- (111)-oriented bixbyite In2O3 with a bare surface, N atom (in C2H6N; bonded to 2 C, and to 2 In of the surface) of the adsorbed product of the step SiMe3(NMe2) → SiMe3* + NMe2*, θ = 0.56 nm⁻²: HSE06 ΔSCF on r2SCAN+rVV10 geometries (remark: not checked against measurements; the product may have lower forms) core-level N 1s binding-energy shift (relative to N bonded to 2 C and Si in gaseous SiMe3(NMe2)) -0.83 eV